MACE-MPA-0 (machine-learned potential) predicts that Cr<sub>3</sub>Fe<sub>3</sub>Ga<sub>2</sub> [Pmmm] has a Voigt–Reuss–Hill shear modulus of 65.95 GPa, an isotropic Young's modulus in the Voigt–Reuss–Hill (VRH) scheme of 171.6 GPa, an isotropic Poisson ratio (VRH) of 0.301, a longitudinal sound velocity v<sub>l</sub> (polycrystalline) of 5.487 km s⁻¹, a speed of sound (shear waves, polycrystal) of 2.930 km s⁻¹ and a Θ<sub>D</sub> (elastic) of 419.8 K. r²SCAN+D4 predicts that SbOCl [P4/nmm] (on the lattice of SbOBr) has a strong optical absorption onset E<sub>onset</sub> at 10 μm⁻¹ of 3.776 eV, a reflectance at 589 nm of 18.63 %, a 589 nm refractive index of 2.519, an optical extinction coefficient at a wavelength of 589 nm of 0.000, a 193 nm refractive index of 1.803 and an optical extinction coefficient at a wavelength of 193 nm of 2.172. PET-OMat-S (machine-learned potential) gives VZnHgGa [Pmma] a volume of 16.4 Å³/atom. B1WC gives TiSn<sub>3</sub>S<sub>7</sub>Se [R3m] (-2% uniaxial strain along [0001]) a theoretical bandgap energy of 1.28 eV. WC gives Zr<sub>2</sub>Mn<sub>6</sub>B [Fm-3m] (spins up-up-down) (remark: doubtful: it includes the strain energy of another functional's geometry) an energy relative to the ferromagnetically initialized state of 65.73 meV per Mn atom. GGA-PBEsol gives Ru<sub>3</sub>Co<sub>2</sub> [I4/mmm] (-2.4% uniaxial strain along [001]) a volume of 12.1 Å³/atom. HSE06 hybrid DFT gives Ta3N5 [Cmcm] a theoretical E<sub>g</sub>^dir of 2.440 eV. HSE06 hybrid DFT gives Co<sub>3</sub>Ni<sub>2</sub>Si<sub>5</sub> [P4/mmm] a lowest zone-center optical phonon frequency (negative if imaginary) of 65.39 cm^-1.